First-principles data

compound & space group & case & functional & remark & result \\
\hline
reaction [Fe(C2H5NO2)(OH)(H2O)4]²⁺ + C2H4NO2⁻ ⇌ [Fe(C2H4NO2)2(H2O)2]⁺ + 3 H2O in aqueous solution & - & ligand, in any protonation state: glycinate & LC-ωPBE-D3(BJ)/SMD//B3LYP-D4 with no outer waters & the same calculation in ωB97M-V/SMD missed its lab check; the method's mean absolute error on like measurements is 8.8 log units & base-10 logarithm of the binding constant K at 25 °C 18.5 \\
gaseous GeF2Cl2 & - & name: dichlorodifluorogermane & ωB97X-D3(BJ) & - & ZPVE 0.215 eV; lowest harmonic vibrational frequency 140 cm⁻¹; highest harmonic vibrational frequency 768 cm⁻¹ \\
aqueous-phase [WO(C6H4O2)(C6H5O2)(OH)] & - & octahedral, singlet, ligand bound by 3 phenolic O and 1 phenolic OH, protonated at coordinated phenolic O; ligand, in any protonation state: catecholate & B3LYP-D4/C-PCM with 12 explicit outer waters & - & mean bond length from W to the ligand's phenolic O 1.982 Å; mean bond length from W to the ligand's phenolic OH 2.329 Å; average W–O distance to the oxo ligands 1.722 angstrom; d_avg(W–OH) 1.854 angstrom; number of solute–H···OH₂ hydrogen bonds to the outer waters 2; H-bond count with outer waters (solute as acceptor) 2 \\
monoclinic ZrO2 & P21/c & Na incorporated on the Zr sublattice (Na_Zr) & r2SCAN & this charge state isn't settled & Q_Bader(Na), q = +1 0.86 e; Q_Bader(Na), q = -1 0.87 e; Q_Bader(Na), q = -3 0.87 e \\
removal of NH3 from gaseous Pt(CO)2(NH3) to leave Pt(CO)2 & - & - & PBE0-D3(BJ)//ωB97X-D3(BJ) & not checked against measurements & 0 K bond dissociation energy 0.51 eV \\
one H2S molecule on free-standing monolayer h-BN with a triangular nine-atom hole (six B and three N) whose 9 rim atoms each carry one H & - & in the van der Waals well & HSE06-D3(BJ) on r2SCAN+rVV10 geometries & - & calculated Γ-point band gap (96-atom sheet supercell) 5.33 eV \\
gaseous AlMe(OEt) & - & name: ethoxo(methyl)aluminium & ωB97M-V//ωB97X-D3(BJ) & not checked against measurements & VIE 7.12 eV; adiabatic ionisation energy 6.18 eV; E(neutral) − E(anion) with both at the neutral equilibrium geometry 0.84 eV; AEA 1.17 eV; E(neutral) − E(anion) at the anion's equilibrium geometry 1.41 eV \\
gas-phase ion-pair formation e⁻ + InMe2(OSiMe3) → InMe(OSiMe3)⁺ + CH3⁻ + e⁻ & - & - & B2GP-PLYP-D3(BJ)//ωB97X-D3(BJ) & not checked against measurements & 0 K thermochemical threshold energy 9.02 eV \\
amorphous InGaZnO4 & - & O atom (bonded to 1 In, 1 Ga and 1 Zn; 1.78 Å from the defect) at interstitial H (charge +1; as a hydroxyl; nearest metals Zn at 2.3 Å, Ga at 2.4 Å, Zn at 2.8 Å, In at 3.0 Å and Ga at 3.1 Å) & r2SCAN & not checked against measurements; a learned potential made the glass; the structure isn't a minimum in HSE06; includes a lasting rearrangement of the glass; without the cell's charged background, about 0.2 eV higher per unit of positive charge; with the core hole its sign may differ & initial-state O 1s core-level binding energy shift relative to the O average in the defect-free film 0.36 eV; defect-induced initial-state shift in the O 1s binding energy of the same atom 0.34 eV \\
monoclinic (P21/c) ZrO2 with Sm on 6.25% of the cation sites and compensating vacancies on 1.56% of the O sites & - & stress-free, one quasi-random Zr30Sm2O63 cell & r2SCAN+rVV10 & not checked against measurements & energy referenced to the polar Pca21 structure -18.3 meV per formula unit \\
amorphous HfO2 with 6.7 OH/nm² & - & reaction [C6H6N]* + HfI4 → I* + [C6H6N]HfI3 at a full inhibitor layer of aniline (bound by aniline + OH* → C6H6N* + H2O; 4.2 per nm²), 1.19 nm² surface unit cell, gas-phase pressure of 10 Pa & transition-state theory on ωB97M-V//r2SCAN+rVV10 & not checked against measurements; from a constrained structure, not a true saddle; one patch of a glass that a learned potential made; with estimated vibrations & base-10 logarithm of the per-site net rate in s⁻¹ at 150 °C, assuming no competing reactions -5.8; base-10 logarithm of the per-site net rate in s⁻¹ at 250 °C, assuming no competing reactions -5.1; base-10 logarithm of the per-site net rate in s⁻¹ at 350 °C, assuming no competing reactions -4.6 \\
rhombohedral perovskite LaAlO3 & - & C incorporated on the Al sublattice (C_Al) & DD-RSH-CAM & - & C–O nearest-neighbour bond length for charge +1 1.27 angstrom; C dopant offset from the lattice site at q = +1 0.95 angstrom; C–O nearest-neighbour bond length for charge 0 1.36 angstrom; C dopant offset from the lattice site at q = 0 0.77 angstrom; C–O nearest-neighbour bond length for charge -1 1.29 angstrom; C dopant offset from the lattice site at q = -1 1.55 angstrom \\